Simulation summary

Task: estimate the r2SCAN result for 4H-SiC (P63mc) with Ga on 0.781% of the Si sites (3.8×10²⁰ cm⁻³) (periodic array of neutral dopants, site beside 4 C (hexagonal), at the undoped r2SCAN lattice, site symmetry 3m) (remark: not checked against measurements; another form is close in energy, and other methods may prefer it).
Answer: mean NN distance dNN of Ga 1.999 Å, minimum nearest-neighbor bond length d_min of Ga 1.990 Å, largest distance from Ga to a nearest neighbor 2.002 Å, Ga off-centering distance 0.01 Å, mean undoped-host bond length at the substitution site 1.888 Å and ⟨Δa/a⟩ expected on full cell relaxation 0.054 %

Task: estimate the r2SCAN result for SiGe (F-43m) with 6.25% of the Ge atoms replaced by Ga (1.5×10²¹ cm⁻³) (ordered alloy, periodic array of neutral dopants, at the undoped r2SCAN lattice, site symmetry -43m) (remark: not checked against measurements).
Answer: mean NN distance dNN of Ga 2.389 Å, Ga off-centering distance 0.00 Å and mean undoped-host bond length at the substitution site 2.402 Å

Task: estimate the r2SCAN result for Ge (Fd-3m) doped with 1.56 at.% substitutional Ga (6.8×10²⁰ cm⁻³) (periodic array of neutral dopants, at the undoped r2SCAN lattice, site symmetry -43m) (remark: not checked against measurements).
Answer: mean NN distance dNN of Ga 2.430 Å, Ga off-centering distance 0.00 Å and mean undoped-host bond length at the substitution site 2.458 Å

Q: What does r2SCAN give for In2O3 (Ia-3) with Ga on 3.12% of the In sites (9.5×10²⁰ cm⁻³) (periodic array of neutral dopants, site beside 6 O, at the undoped r2SCAN lattice, site symmetry -3) (remark: not checked against measurements; another form is close in energy, and other methods may prefer it)?
A: The mean NN distance dNN of Ga is 2.049 Å, the Ga off-centering distance is 0.00 Å, the mean undoped-host bond length at the substitution site is 2.183 Å, the ⟨Δa/a⟩ expected on full cell relaxation is -0.268 %, the solute lattice expansion coefficient (linear strain per solute number density) is -2.81 Å³ and the calculated energy gap change attributable purely to doping-induced lattice strain is 0.046 eV.